Computed values

HSE06 gives a film with its surfaces parallel to the (101) planes of Ta4FeRh (~8 Å thick) a calculated energy gap of 0.00 eV.
r²SCAN predicts that a freestanding sheet of monoclinic Hf2TaSSe5 (space group Cm) (2 monolayers) has a density of states within about 0.2 eV of the Fermi energy of 0.314 states/eV per atom.
PBEsol predicts that a Pb_Mg center (site 1 of 5) in tetragonal Mg12In3Bi (space group P4/mmm) (substitution level 1/24) has a density of states within about 0.4 eV of the Fermi energy of 0.389 states/eV per atom.
PBEsol+DMFT gives a Cu_Mo center in D019 MoCo3 (25% Cu-doped) a maximum PM-phase persistent d-shell moment of 0.469 Bohr magnetons and a max. d-shell μ_inst of 1.770 Bohr magnetons.